Computed values

PW91 predicts that T2-MgAl2C2 [P-3m1] (at 8 GPa) has an effective mass of electrons of 0.36 m₀.
DFT (PBEsol) predicts that NiCuAl [P3m1, trigonal] has a lattice parameter along the a axis of 2.646 Å, a lattice parameter c of 5.954 Å, a volumetric mass density of 6.865 g/cm³ and an average nearest-neighbor distance of 2.458 Å.
PET-OMat-S (machine-learned potential) gives MgZn2Se3 [I-4m2, tetragonal] an incompressibility of 52 GPa.
r2SCAN meta-GGA predicts that RuCuTi2 [P4/mmm, tetragonal] has a frequency of the lowest Γ-point optical mode (negative values denote imaginary frequencies) of 143.3 1/cm.
PBE+rVV10L+U gives magnesium germanium nitride [R-3m, rhombohedral] a harmonic average of the effective mass of holes over crystal directions of 0.711 m₀.
DFT (PBEsol) gives TlCd [P4/mmm, tetragonal] an incompressibility of 40 GPa.
DFT (PBEsol) gives α-diplatinum silicide (at a pressure of 6 GPa) a relative volume change of -2.444 %.
PET-OMAD-S (machine-learned potential) gives ordered InP0.5Sb0.5 [R3m, rhombohedral] a Hill shear modulus of 20.75 GPa, a Young's modulus E in the Hill approximation of 54.66 GPa, a single-crystal elastic constant C11 of 81.39 GPa, a single-crystal elastic constant C12 of 33.78 GPa, a single-crystal elastic constant C13 of 31.38 GPa and a single-crystal elastic constant C33 of 92.06 GPa.